cubic BAs (F-43m), interstitial Au; DFT-r2SCAN; distance from the Au atom to its nearest neighbour, B (charge +1) 2.05 Å; distance from the Au atom to its nearest neighbour, B (charge 0) 2.05 Å; distance from the Au atom to its nearest neighbour, B (charge -1) 1.97 Å